Calculated properties

HSE06 on r2SCAN geometries run on a-In–Ga–Zn–O with cation ratio In:Ga:Zn = 5:1:6, O atom (bonded to 1 In and 3 Zn; 3.50 Å from the defect) at an O vacancy (charge 0; the missing O was bonded to 1 In and 3 Zn; nearest metals In at 1.5 Å, Zn at 1.8 Å, Zn at 1.9 Å, Zn at 2.6 Å and Zn at 3.0 Å) (remark: such values missed their lab check; a learned potential made the glass) finished: quadrupole coupling C_Q of ¹⁷O = -3.61 MHz
DFT-r2SCAN run on amorphous InGaZnO4 quenched at 3 K/ps, O atom (bonded to 1 In, 2 Ga and 1 Zn at 1.83 to 2.28 Å), undefected host, quenched structure no. 5 (remark: such values missed their lab check; a learned potential made the glass) finished: quadrupole coupling C_Q of ¹⁷O = -3.90 MHz, field-gradient asymmetry η = 0.50